amorphous C54B26Si11N9 at 2.165 g/cm³ by r2SCAN+rVV10 (remark: a learned potential made the glass) -> isochoric specific heat capacity from harmonic phonons at 500 K 1.27 J/(g K), isochoric specific heat capacity from harmonic phonons at 600 K 1.40 J/(g K)
glassy C₆₇H₃₃ (density 2.654 g/cm³) by r2SCAN+rVV10 (remark: a learned potential made the glass; the glass is under strong stress) -> isochoric specific heat capacity from harmonic phonons at 100 K 0.0759 J/(g K), isochoric specific heat capacity from harmonic phonons at 150 K 0.200 J/(g K), isochoric specific heat capacity from harmonic phonons at 200 K 0.362 J/(g K), isochoric specific heat capacity from harmonic phonons at 250 K 0.546 J/(g K), isochoric specific heat capacity from harmonic phonons at 300 K 0.741 J/(g K), isochoric specific heat capacity from harmonic phonons at 400 K 1.12 J/(g K)
glassy 88.3SiO₂-6.1Al₂O₃-5.6B₂O₃ (mol%) by r2SCAN+rVV10 (remark: a learned potential made the glass; the cells have voids) -> isochoric specific heat capacity from harmonic phonons at 500 K 0.992 J/(g K), isochoric specific heat capacity from harmonic phonons at 600 K 1.06 J/(g K)
amorphous Si53Al40Zr7 oxide by r2SCAN+rVV10 (remark: a learned potential made the glass) -> isochoric specific heat capacity from harmonic phonons at 500 K 0.924 J/(g K), isochoric specific heat capacity from harmonic phonons at 600 K 0.980 J/(g K)
amorphous Ta56Nb30Ge14 oxide by r2SCAN+rVV10 (remark: a learned potential made the glass) -> isochoric specific heat capacity from harmonic phonons at 100 K 0.151 J/(g K), isochoric specific heat capacity from harmonic phonons at 150 K 0.223 J/(g K), isochoric specific heat capacity from harmonic phonons at 200 K 0.278 J/(g K), isochoric specific heat capacity from harmonic phonons at 250 K 0.320 J/(g K), isochoric specific heat capacity from harmonic phonons at 300 K 0.352 J/(g K), isochoric specific heat capacity from harmonic phonons at 400 K 0.395 J/(g K)
amorphous As25Ge24Te51 by r2SCAN+rVV10 (remark: a learned potential made the glass) -> isochoric specific heat capacity from harmonic phonons at 500 K 0.243 J/(g K), isochoric specific heat capacity from harmonic phonons at 600 K 0.244 J/(g K)
amorphous Co72P19B9 by r2SCAN meta-GGA (remark: a learned potential made the glass) -> isochoric specific heat capacity from harmonic phonons at 500 K 0.480 J/(g K), isochoric specific heat capacity from harmonic phonons at 600 K 0.488 J/(g K)
glassy 79SnO₂-21ZnO (mol%) by r2SCAN+rVV10 (remark: a learned potential made the glass) -> isochoric specific heat capacity from harmonic phonons at 100 K 0.166 J/(g K), isochoric specific heat capacity from harmonic phonons at 150 K 0.246 J/(g K), isochoric specific heat capacity from harmonic phonons at 200 K 0.308 J/(g K), isochoric specific heat capacity from harmonic phonons at 250 K 0.355 J/(g K), isochoric specific heat capacity from harmonic phonons at 300 K 0.389 J/(g K), isochoric specific heat capacity from harmonic phonons at 400 K 0.432 J/(g K)
glassy 29.9In₂O₃-27.6Ga₂O₃-42.5SnO₂ (mol%) by r2SCAN+rVV10 (remark: a learned potential made the glass) -> isochoric specific heat capacity from harmonic phonons at 100 K 0.171 J/(g K), isochoric specific heat capacity from harmonic phonons at 150 K 0.252 J/(g K), isochoric specific heat capacity from harmonic phonons at 200 K 0.316 J/(g K), isochoric specific heat capacity from harmonic phonons at 250 K 0.363 J/(g K), isochoric specific heat capacity from harmonic phonons at 300 K 0.398 J/(g K), isochoric specific heat capacity from harmonic phonons at 400 K 0.442 J/(g K)
glassy 30.2Ga₂O₃-28.6Bi₂O₃-41.3TeO₂ (mol%) by r2SCAN+rVV10 (remark: a learned potential made the glass) -> isochoric specific heat capacity from harmonic phonons at 100 K 0.162 J/(g K), isochoric specific heat capacity from harmonic phonons at 150 K 0.221 J/(g K), isochoric specific heat capacity from harmonic phonons at 200 K 0.265 J/(g K), isochoric specific heat capacity from harmonic phonons at 250 K 0.298 J/(g K), isochoric specific heat capacity from harmonic phonons at 300 K 0.322 J/(g K), isochoric specific heat capacity from harmonic phonons at 400 K 0.352 J/(g K)
glassy C₈₆Si₁₄ (density 2.737 g/cm³) by r2SCAN+rVV10 (remark: a learned potential made the glass) -> isochoric specific heat capacity from harmonic phonons at 100 K 0.138 J/(g K), isochoric specific heat capacity from harmonic phonons at 150 K 0.288 J/(g K), isochoric specific heat capacity from harmonic phonons at 200 K 0.446 J/(g K), isochoric specific heat capacity from harmonic phonons at 250 K 0.597 J/(g K), isochoric specific heat capacity from harmonic phonons at 300 K 0.736 J/(g K), isochoric specific heat capacity from harmonic phonons at 400 K 0.967 J/(g K)
glassy W₃₅Ni₂₅P₂₅B₁₅ by r2SCAN meta-GGA (remark: a learned potential made the glass) -> isochoric specific heat capacity from harmonic phonons at 500 K 0.265 J/(g K), isochoric specific heat capacity from harmonic phonons at 600 K 0.270 J/(g K)
glassy 75.8SiO₂-24.2Bi₂O₃ (mol%) by r2SCAN+rVV10 (remark: a learned potential made the glass) -> isochoric specific heat capacity from harmonic phonons at 500 K 0.458 J/(g K), isochoric specific heat capacity from harmonic phonons at 600 K 0.481 J/(g K)
glassy 55In₂O₃-45SiO₂ (mol%) by r2SCAN+rVV10 (remark: a learned potential made the glass) -> isochoric specific heat capacity from harmonic phonons at 100 K 0.183 J/(g K), isochoric specific heat capacity from harmonic phonons at 150 K 0.264 J/(g K), isochoric specific heat capacity from harmonic phonons at 200 K 0.328 J/(g K), isochoric specific heat capacity from harmonic phonons at 250 K 0.376 J/(g K), isochoric specific heat capacity from harmonic phonons at 300 K 0.413 J/(g K), isochoric specific heat capacity from harmonic phonons at 400 K 0.464 J/(g K)
glassy 77ZrO₂-23TiO₂ (mol%) by r2SCAN+rVV10 (remark: a learned potential made the glass) -> isochoric specific heat capacity from harmonic phonons at 500 K 0.588 J/(g K), isochoric specific heat capacity from harmonic phonons at 600 K 0.608 J/(g K)
glassy As₂₉Sb₂₀Te₅₁ by r2SCAN+rVV10 (remark: a learned potential made the glass) -> isochoric specific heat capacity from harmonic phonons at 500 K 0.222 J/(g K), isochoric specific heat capacity from harmonic phonons at 600 K 0.223 J/(g K)
glassy 95HfO₂-5ZrO₂ (mol%) by r2SCAN+rVV10 (remark: a learned potential made the glass) -> isochoric specific heat capacity from harmonic phonons at 500 K 0.324 J/(g K), isochoric specific heat capacity from harmonic phonons at 600 K 0.335 J/(g K)
glassy Hf₀.₅₉Si₀.₄₁O₁.₁₅N₀.₅₆₇ by r2SCAN+rVV10 (remark: a learned potential made the glass) -> isochoric specific heat capacity from harmonic phonons at 500 K 0.399 J/(g K), isochoric specific heat capacity from harmonic phonons at 600 K 0.418 J/(g K)
glassy Ge₂₂As₁₄Se₅₃Te₁₁ by r2SCAN+rVV10 (remark: a learned potential made the glass) -> isochoric specific heat capacity from harmonic phonons at 500 K 0.297 J/(g K), isochoric specific heat capacity from harmonic phonons at 600 K 0.299 J/(g K)
glassy 54In₂O₃-41.3SiO₂-4.8Al₂O₃ (mol%) by r2SCAN+rVV10 (remark: a learned potential made the glass) -> isochoric specific heat capacity from harmonic phonons at 100 K 0.183 J/(g K), isochoric specific heat capacity from harmonic phonons at 150 K 0.266 J/(g K), isochoric specific heat capacity from harmonic phonons at 200 K 0.331 J/(g K), isochoric specific heat capacity from harmonic phonons at 250 K 0.382 J/(g K), isochoric specific heat capacity from harmonic phonons at 300 K 0.420 J/(g K), isochoric specific heat capacity from harmonic phonons at 400 K 0.473 J/(g K)
glassy 44.6In₂O₃-20.7Al₂O₃-19.8WO₃-14.9ZnO (mol%) by r2SCAN+rVV10 (remark: a learned potential made the glass) -> isochoric specific heat capacity from harmonic phonons at 100 K 0.173 J/(g K), isochoric specific heat capacity from harmonic phonons at 150 K 0.252 J/(g K), isochoric specific heat capacity from harmonic phonons at 200 K 0.315 J/(g K), isochoric specific heat capacity from harmonic phonons at 250 K 0.364 J/(g K), isochoric specific heat capacity from harmonic phonons at 300 K 0.399 J/(g K), isochoric specific heat capacity from harmonic phonons at 400 K 0.447 J/(g K)
glassy Si₆₇H₂₀C₁₃ (density 2.402 g/cm³) by r2SCAN+rVV10 (remark: a learned potential made the glass; the alloy has partly unmixed) -> isochoric specific heat capacity from harmonic phonons at 100 K 0.294 J/(g K), isochoric specific heat capacity from harmonic phonons at 150 K 0.466 J/(g K), isochoric specific heat capacity from harmonic phonons at 200 K 0.604 J/(g K), isochoric specific heat capacity from harmonic phonons at 250 K 0.709 J/(g K), isochoric specific heat capacity from harmonic phonons at 300 K 0.788 J/(g K), isochoric specific heat capacity from harmonic phonons at 400 K 0.897 J/(g K)
glassy 95.8HfO₂-4.2Nb₂O₅ (mol%) by r2SCAN+rVV10 (remark: a learned potential made the glass) -> isochoric specific heat capacity from harmonic phonons at 100 K 0.118 J/(g K), isochoric specific heat capacity from harmonic phonons at 150 K 0.175 J/(g K), isochoric specific heat capacity from harmonic phonons at 200 K 0.221 J/(g K), isochoric specific heat capacity from harmonic phonons at 250 K 0.255 J/(g K), isochoric specific heat capacity from harmonic phonons at 300 K 0.280 J/(g K), isochoric specific heat capacity from harmonic phonons at 400 K 0.313 J/(g K)
amorphous Hf63Y27Si10 oxide by r2SCAN+rVV10 (remark: a learned potential made the glass) -> isochoric specific heat capacity from harmonic phonons at 500 K 0.375 J/(g K), isochoric specific heat capacity from harmonic phonons at 600 K 0.388 J/(g K)
melt-quenched amorphous Ta₆₂Cu₂₃Ir₈Pt₇ by r2SCAN meta-GGA (remark: a learned potential made the glass; some cells are partly ordered) -> isochoric specific heat capacity from harmonic phonons at 100 K 0.117 J/(g K), isochoric specific heat capacity from harmonic phonons at 150 K 0.138 J/(g K), isochoric specific heat capacity from harmonic phonons at 200 K 0.147 J/(g K), isochoric specific heat capacity from harmonic phonons at 250 K 0.151 J/(g K), isochoric specific heat capacity from harmonic phonons at 300 K 0.154 J/(g K), isochoric specific heat capacity from harmonic phonons at 400 K 0.156 J/(g K)
glassy 80SnO₂-14.7ZnO-5.3In₂O₃ (mol%) by r2SCAN+rVV10 (remark: a learned potential made the glass) -> isochoric specific heat capacity from harmonic phonons at 100 K 0.161 J/(g K), isochoric specific heat capacity from harmonic phonons at 150 K 0.240 J/(g K), isochoric specific heat capacity from harmonic phonons at 200 K 0.302 J/(g K), isochoric specific heat capacity from harmonic phonons at 250 K 0.348 J/(g K), isochoric specific heat capacity from harmonic phonons at 300 K 0.381 J/(g K), isochoric specific heat capacity from harmonic phonons at 400 K 0.424 J/(g K)
glassy 53SiO₂-47CaO (mol%) by r2SCAN+rVV10 (remark: a learned potential made the glass) -> isochoric specific heat capacity from harmonic phonons at 100 K 0.294 J/(g K), isochoric specific heat capacity from harmonic phonons at 150 K 0.448 J/(g K), isochoric specific heat capacity from harmonic phonons at 200 K 0.566 J/(g K), isochoric specific heat capacity from harmonic phonons at 250 K 0.658 J/(g K), isochoric specific heat capacity from harmonic phonons at 300 K 0.732 J/(g K), isochoric specific heat capacity from harmonic phonons at 400 K 0.837 J/(g K)
amorphous C80B15Si5 at 2.995 g/cm³ by r2SCAN+rVV10 (remark: a learned potential made the glass) -> isochoric specific heat capacity from harmonic phonons at 500 K 1.26 J/(g K), isochoric specific heat capacity from harmonic phonons at 600 K 1.42 J/(g K)
amorphous Ga29Sn28In22Zn21 oxide by r2SCAN+rVV10 (remark: a learned potential made the glass) -> isochoric specific heat capacity from harmonic phonons at 100 K 0.181 J/(g K), isochoric specific heat capacity from harmonic phonons at 150 K 0.266 J/(g K), isochoric specific heat capacity from harmonic phonons at 200 K 0.331 J/(g K), isochoric specific heat capacity from harmonic phonons at 250 K 0.379 J/(g K), isochoric specific heat capacity from harmonic phonons at 300 K 0.414 J/(g K), isochoric specific heat capacity from harmonic phonons at 400 K 0.459 J/(g K)
glassy 68.4HfO₂-31.6Y₂O₃ (mol%) by r2SCAN+rVV10 (remark: a learned potential made the glass) -> isochoric specific heat capacity from harmonic phonons at 100 K 0.141 J/(g K), isochoric specific heat capacity from harmonic phonons at 150 K 0.210 J/(g K), isochoric specific heat capacity from harmonic phonons at 200 K 0.263 J/(g K), isochoric specific heat capacity from harmonic phonons at 250 K 0.302 J/(g K), isochoric specific heat capacity from harmonic phonons at 300 K 0.329 J/(g K), isochoric specific heat capacity from harmonic phonons at 400 K 0.363 J/(g K)
glassy Ge₂₃Sb₂₃Ga₁₃Se₄₁ by r2SCAN+rVV10 (remark: a learned potential made the glass) -> isochoric specific heat capacity from harmonic phonons at 500 K 0.285 J/(g K), isochoric specific heat capacity from harmonic phonons at 600 K 0.286 J/(g K)
amorphous C87Si13 at 2.571 g/cm³ by r2SCAN+rVV10 (remark: a learned potential made the glass) -> isochoric specific heat capacity from harmonic phonons at 100 K 0.131 J/(g K), isochoric specific heat capacity from harmonic phonons at 150 K 0.282 J/(g K), isochoric specific heat capacity from harmonic phonons at 200 K 0.443 J/(g K), isochoric specific heat capacity from harmonic phonons at 250 K 0.599 J/(g K), isochoric specific heat capacity from harmonic phonons at 300 K 0.742 J/(g K), isochoric specific heat capacity from harmonic phonons at 400 K 0.982 J/(g K)